DFT results

Compound  Symmetry  System  Theory  Remark  Ca–C distance to the 3 nearest C neighbors [angstrom]  Stretching force constant between calcium and each of its 3 nearest carbon atoms [eV/Å²]  Ca–C distance (4th nearest C atom) [angstrom]  Bond-stretching force constant k between Ca and its 4th closest C atom [eV/Å²]
4H-SiC  P63mc  Ca on Si's site, 4H polytype, quasi-cubic (k) Si site, charge -2  HSE06  from a small supercell, whose images affect the defect strongly  2.20  10.6  2.24  9.2